Computed values

reaction Ti(CH3CH(CH3)OH)(CH3CH(CH3)O)3(NH2)* → Ti(CH3CH(CH3)O)3(NH2)* + CH3CH(CH3)OH* on N/Ti-terminated TiN(100) by RPBE//rev-vdW-DF2 (remark: this method puts whole depositions too far uphill) → reaction energy with each species adsorbed separately -0.32 eV
breakdown of CCCCC already adsorbed on Al/Rh-terminated RhAl(110) into CCCC* and adsorbed C by rev-vdW-DF2 (remark: not checked against measurements) → reaction energy with each species adsorbed separately 0.92 eV
Si(100)-(2×1) slab fully H-capped at the dimers, one H per dimer atom, etch step (*Ge)(*Si)(*SiH)SiH + H(g) → (*Ge)(*SiH)SiH2 + *Si• (H• breaking the Si-Si back bond; Ge in place of one of the site's Si neighbours), A = 1.18 nm² per surface cell by HSE06-D3(BJ)//r2SCAN+rVV10 (remark: not checked against measurements) → reaction energy relative to the separated reactants -0.95 eV
decomposition of adsorbed Al(CH3)3Cl to adsorbed Al(CH3)2Cl and adsorbed CH3 on the W(110) surface by optB88-vdW//rev-vdW-DF2 (remark: this method puts whole depositions too far uphill; a bond is so stretched that an adsorbate may be little more than its pieces) → reaction energy with each species adsorbed separately -0.28 eV
protonation of adsorbed acac by CH3CH2OH* to form Hacac* and CH3CH2O* on Ir(111), Hacac: acetylacetone (enol), acac: acetylacetonate by optB88-vdW//rev-vdW-DF2 (remark: not checked against measurements) → reaction energy with each species adsorbed separately 0.23 eV
CH3N* → CH3* + N* on the Al-terminated Al3Ta(110) surface by optB88-vdW//rev-vdW-DF2 (remark: not checked against measurements) → reaction energy with each species adsorbed separately 0.25 eV
elementary step PF3* → PF2* + F* at the Al/Co-terminated (110) surface of CoAl by optB88-vdW//rev-vdW-DF2 (remark: not checked against measurements) → reaction energy with each species adsorbed separately -0.43 eV
the reaction Ni(cyclo[CCHCHCHCH])(NO)* → Ni(NO)* + cyclo[CCHCHCHCH]* on Si-terminated NiSi2(111) by optB88-vdW//rev-vdW-DF2 (remark: this method puts whole depositions too far uphill) → reaction energy with each species adsorbed separately 0.54 eV
amorphous Al2O3 with 7.2×10¹⁴ OH/cm², reaction C4H10O3P* + H2 → BuPO3H2 + H* at a full inhibitor layer of butylphosphonic acid (bound by BuPO3H2 + OH* → PC4H10O3* + H2O; 5.4 per nm²), slab cell with a surface area of 1.11 nm² by ωB97M-V//r2SCAN+rVV10 (remark: r2SCAN+rVV10 missed its lab check on layers' densities and losses; one patch of a glass that a learned potential made; other bonds change too; the reference surface relaxed to a lower form; the slab has a lower form) → overall reaction energy, separated reactants to separated products 2.84 eV, byproduct desorption energy, E_des 1.20 eV
elementary step C6H6* + O* → cyclo-CCHCHCHCHCH* + OH* over Mo(110) by rev-vdW-DF2 (remark: not checked against measurements) → reaction energy with each species adsorbed separately 1.23 eV
reaction Rh(EtCp)(cod)* + O* → Rh(cyclo[CH2CH2CHCHCH2CHCHCH])(EtCp)* + OH* on Rh(211), cod: 1,5-cyclooctadiene by rev-vdW-DF2 (remark: this method puts whole depositions too far uphill) → reaction energy with each species adsorbed separately -1.15 eV
PFO(a) → PO(a) + F(a) on the Ru(0001) facet by rev-vdW-DF2 (remark: not checked against measurements) → reaction energy with each species adsorbed separately 0.20 eV
amorphous SiO2 with 4.1 OH per nm², reaction O-H* + O-WF5* → (O)2WF4* + HF (later ligand exchange; following O-H* + WF6 → O-WF5* + HF; the grafted W is bonded to one O of the surface), 1.45 nm² cell by r2SCAN+rVV10 (remark: not checked against measurements; one patch of a glass that a learned potential made) → reaction energy ΔEr to the isolated products 0.79 eV, ΔE_rxn (separated products, best site found) 0.72 eV, energy of reaction to the adsorbed products (desorption not included) 0.37 eV, E_des (product) 0.42 eV
borophosphosilicate glass with three B and two P to 14 Si (modelled as Si28B6P4O75), reaction Si-O + NH3 → Si-NH2 + H-O of one molecule with one Si-O bond, lowest found in a search over such bonds by r2SCAN on r2SCAN+rVV10 geometries (remark: the same calculation in r2SCAN+rVV10 missed its lab check on reaction energies; the glass is a bond-switching model) → product-state energy with the free molecule plus empty glass as the zero of energy (negative = more stable) -0.04 eV
CH2CH(a) → CH2C(a) + H(a) on the Co(0001) facet by rev-vdW-DF2 (remark: not checked against measurements) → reaction energy with each species adsorbed separately -0.31 eV
elementary step CH2NH* → CHNH* + H* at the Hf/N-terminated (100) surface of HfN by r2SCAN+rVV10//rev-vdW-DF2 (remark: not checked against measurements; the program warned about an electronic state) → reaction energy with each species adsorbed separately 0.15 eV
clean (0001) surface of rhenium, etch step Cl2(g) → 2 Cl (each on 3 Re) (Cl2 breaking its Cl-Cl bond), A = 1.05 nm² per surface cell by RPBE//r2SCAN+rVV10 (remark: not checked against measurements) → reaction energy relative to the separated reactants -4.00 eV
H2O* + I* → HI* + OH* on Ru/Si-terminated CsCl-type RuSi(110) by r2SCAN+rVV10//rev-vdW-DF2 (remark: not checked against measurements) → reaction energy with each species adsorbed separately 1.19 eV
MoO2(HCl)N* → MoO2N* + HCl* on the Mo/N-terminated β-Mo2N(001) surface by r2SCAN+rVV10//rev-vdW-DF2 (remark: this method puts whole depositions too far uphill) → reaction energy with each species adsorbed separately -0.13 eV
SiBr* → Br* + Si* on the Si-terminated (110) surface of Mo3Si by r2SCAN+rVV10//rev-vdW-DF2 (remark: not checked against measurements) → reaction energy with each species adsorbed separately -0.21 eV
loss of one I ligand from Al(CH3CH(CH2)CH3)I2* to form Al(CH3CH(CH2)CH3)I* and I* on Al3Ti(110) with Al termination by r2SCAN+rVV10//rev-vdW-DF2 (remark: this method puts whole depositions too far uphill; an adsorbate has partly split) → reaction energy with each species adsorbed separately 0.00 eV
the reaction SiClCH3* → SiCH3* + Cl* on Ni/Si-terminated NiSi(111) by rev-vdW-DF2 (remark: not checked against measurements) → reaction energy with each species adsorbed separately -0.85 eV
CH3CH2CH3* dissociation to CH3CHCH3* + H* on the (110) face of the γ phase of TiAl, Al-terminated by RPBE//rev-vdW-DF2 (remark: not checked against measurements) → reaction energy with each species adsorbed separately 0.51 eV
amorphous InGaZnO4 with 6.9 OH per nm², etch step HCl(g) → Cl (on 1 Ga) + H (on 1 O) (HCl splitting its H-Cl bond, starting over Zn and O), 1.16 nm² cell by rev-vdW-DF2//r2SCAN+rVV10 (remark: not checked against measurements; one patch of a glass that a learned potential made; the surface is metastable, as it has a lower form) → reaction energy relative to the separated reactants -0.98 eV
a-Si2N2O (NH2: 1.7 nm⁻², OH: 3.4 nm⁻², NH: 3.4 nm⁻²), reaction O-H* + SiHCl3 → O-SiHCl2* + HCl, slab cell with a surface area of 1.18 nm² by HSE06-D3(BJ)//r2SCAN+rVV10 (remark: not checked against measurements; its edge-sharing tetrahedra may be unusually reactive; one patch of a glass that a learned potential made; the adsorbed by-product has given its proton to another atom; the slab has a lower form) → reaction energy from the separated reactants to the adsorbed products -1.45 eV, byproduct desorption energy, E_des 0.78 eV
reaction Ti(CH3)2Cp2* → Ti(CH3)2(Cp)* + (Cp)* on Si-terminated C54-TiSi2(111) by RPBE//rev-vdW-DF2 (remark: this method puts whole depositions too far uphill; the surface itself rearranges) → reaction energy with each species adsorbed separately 0.34 eV
amorphous HfO2 with 6.7×10¹⁴ OH/cm², reaction O-H* + MoO2Cl2 → O-MoO2Cl* + HCl at a full inhibitor layer of (dimethylamino)trimethylsilane (bound by SiMe3(NMe2) + H* → SiC3H9* + C2H7N; 2.5 per nm²), slab cell with a surface area of 1.19 nm² by HSE06-D3(BJ)//r2SCAN+rVV10 (remark: not checked against measurements; one patch of a glass that a learned potential made) → overall reaction energy, separated reactants to separated products -0.64 eV
surface reaction CH3N(CH3)CH2C(CH2)O(ads) + O(ads) → CH3N(CH2)CH2C(CH2)O(ads) + OH(ads) on Cu(111) by r2SCAN+rVV10//rev-vdW-DF2 (remark: not checked against measurements) → reaction energy with each species adsorbed separately 0.07 eV
amorphous Hf2Si2O5N2 network, reaction Hf-N + NH3 → Hf-NH2 + H-N of one molecule with one Hf-N bond, cleavage of one 2.06 Å bond chosen for a low-lying transition state, between an attacked Hf bonded to 3 O and 2 N and a leaving N bonded to 4 Hf at 94°, 103° and 136° to the cleaved bond by PBE0-D3(BJ) on r2SCAN+rVV10 geometries (remark: the same calculation in r2SCAN+rVV10 missed its lab check on reaction energies; a learned potential made the glass; other bonds change too; the search is unsure in glasses with a metal; the attacked bond doesn't fully break) → product-state energy with the free molecule plus empty glass as the zero of energy (negative = more stable) -0.69 eV